Calculated properties

a-In–Ga–Zn–O with cation ratio In:Ga:Zn = 2:3:1, O atom (bonded to 1 In and 2 Ga; 3.45 Å from the defect) at an O vacancy (charge +2; the missing O was bonded to 1 In, 1 Ga and 1 Zn; nearest metals In at 2.8 Å, Zn at 2.9 Å, Ga at 3.1 Å, In at 3.3 Å and Ga at 3.5 Å) | r2SCAN (remark: not checked against measurements; a learned potential made the glass; includes a lasting rearrangement of the glass; without the cell's charged background, about 0.2 eV higher per unit of positive charge; with the core hole its sign may differ) | O 1s binding energy shift without final-state effects, relative to the O average in the defect-free film: 0.20 eV | initial-state contribution to the O 1s binding energy shift, referenced to the same atom with no defect present: 0.16 eV
OH adsorbed on the Ir(111) surface with 1.9 preadsorbed EtCp ligands per nm², simulation cell of 1.61 nm² in the surface plane | rev-vdW-DF2 (remark: this method missed its lab check on clean surfaces; the clean surface's cell may differ in width) | weakening of adsorption relative to the clean surface (positive if weaker): -0.05 eV
4H-SiC (P63mc), Cl on C's site next to a vacancy of Si, 4H polytype, charge +2, spin 3/2, on the hexagonal site of Si and the quasi-cubic site of C, about Cs symmetry, nucleus: Si with 4 C at 1.85 to 1.89 Å, 1.85 Å from the atom with the most spin, mean of 2 alike | DD-PBE0 on HSE06 geometries (remark: a state with opposed spins is lower; the ground state is unsure; the isotropic part lacks core polarization) | A_iso(²⁹Si): 10.1 MHz | axial component b of the ²⁹Si hyperfine tensor (A∥ = a + 2b): 0.10 MHz
Ge (Fd-3m), ordered substitutional alloy with Pb occupying 1/16 of the Ge sites, F-43m Ge15Pb cell, zero net charge, [111] tensile loading, transverse and shear stresses relaxed | r2SCAN | energy relative to the unstrained structure at 1% tensile strain: 1.0 meV/atom | energy relative to the unstrained structure at 2.5% tensile strain: 6.1 meV/atom | energy relative to the unstrained structure at 5% tensile strain: 23.0 meV/atom | energy relative to the unstrained structure at 7.5% tensile strain: 49.3 meV/atom | energy relative to the unstrained structure at 10% tensile strain: 83.7 meV/atom | energy relative to the unstrained structure at 12.5% tensile strain: 123.9 meV/atom
amorphous Si3N4 with surface densities of 4.3 NH2 and 4.3 NH per nm², reaction [C4H10O3Si]H* + HfCl4 → [C4H10O3Si]HfCl3* + HCl at a full inhibitor layer of butyltrihydroxysilane (bound by Si(nBu)(OH)3 + NH2* → SiC4H11O3* + NH3; 3.4 per nm²), lateral cell area: 1.16 nm² | ωB97M-V//r²SCAN+rVV10 (remark: not checked against measurements; its edge-sharing tetrahedra may be unusually reactive; one patch of a glass that a learned potential made; the slab has a lower form) | overall energy change of reaction from isolated reactants to isolated products: -0.84 eV
the reaction TaF5(g) + 5/3 (CH3)3CNH2(g) → TaN(s) + 5/3 CH3C(CH2)CH3(g) + 1/3 N2(g) + 5 HF(g) | rev-vdW-DF2 (remark: this method missed its lab check, putting depositions too far uphill) | electronic energy of reaction: 5.25 eV | Δ_rG at 200 °C, p_i = 1 bar for every gas: 2.09 eV | Δ_rG at 300 °C, p_i = 1 bar for every gas: 1.50 eV | Δ_rG at 400 °C, p_i = 1 bar for every gas: 0.91 eV
gas-phase reaction GaCl2(O2CH) → GaCl2 + O2CH | a collision-limit estimate on r²SCAN-D4//PBE0-D3(BJ) (remark: not checked against measurements) | log₁₀ of the upper-bound high-pressure-limit rate coefficient in s⁻¹ at 200 °C: -24.4 | log₁₀ of the upper-bound high-pressure-limit rate coefficient in s⁻¹ at 300 °C: -16.7 | log₁₀ of the upper-bound high-pressure-limit rate coefficient in s⁻¹ at 400 °C: -11.3
the reaction iPr-dad* → 2 CH3CH(CH3)NCH* on Al/Ni-terminated NiAl(110), iPr-dad: 1,4-diisopropyl-1,4-diazabutadiene | optB88-vdW//rev-vdW-DF2 (remark: the same calculation in rev-vdW-DF2 missed its lab check) | activation barrier relative to the adsorbed reactant: 0.85 eV | energy of the activated complex relative to the reactant in the gas phase: -1.40 eV
HF-induced splitting of Si(OSiH3)F2-OSiH3 (SiO2 model cluster) at its Si–O bond under aqueous conditions, no further explicit waters, etchant at 1 mol/L, associative path | ωB97M-V/SMD//B3LYP-D4 (remark: this method missed its lab check) | G(reactant complex) − G(separated reactants) at 25 °C: 28.1 kJ mol⁻¹ | relative Gibbs energy of TS1 (Si-F bond forming and H transfer, 25 °C, separated reactants taken as zero): 107.8 kJ mol⁻¹ | relative Gibbs energy of the intermediate adduct (25 °C, separated reactants taken as zero): 24.0 kJ mol⁻¹ | Gibbs free energy of TS2 (Si–O bond cleavage) relative to the separated reactants at 25 °C: 24.4 kJ mol⁻¹ | Gibbs free energy of the product complex relative to the separated reactants at 25 °C: 9.4 kJ mol⁻¹
Si dangling-bond defect of the N_2O≡Si type near the interface of Si4O5N2 on Si(001), 1.9 Å into the amorphous Si4O5N2 from interface 1, total charge 0, reaction: Si• + NH3 → Si-NH2 + H | HISS (remark: one path at one site in one model; the bonds that change differ from those named; the released atom ends up bonded, not free; not checked against measurements) | energy of the transition state with respect to the neutral dangling bond plus free NH3: 0.50 eV | final-state energy relative to the isolated neutral dangling bond and gas-phase NH3: -1.01 eV
CH3NCH2 adsorbed at the Si-terminated (011) face of MnP-structured RhSi, with axes b < a < c | r²SCAN+rVV10//rev-vdW-DF2 (remark: the same calculation in rev-vdW-DF2 missed its lab check) | adsorption energy ΔE_ads (exothermic negative): -1.65 eV | ΔE_form with CH4, NH3 and H2 gases as the energy reference: 1.84 eV
BI3 on Cu(111) | r²SCAN+rVV10//rev-vdW-DF2 (remark: the same calculation in rev-vdW-DF2 missed its lab check on binding energies; some starts fell apart, so it may be short-lived) | adsorption free energy in the harmonic approximation at 200 °C and 10 Pa: -1.25 eV | adsorption free energy in the harmonic approximation at 300 °C and 10 Pa: -1.00 eV | adsorption free energy in the harmonic approximation at 400 °C and 10 Pa: -0.76 eV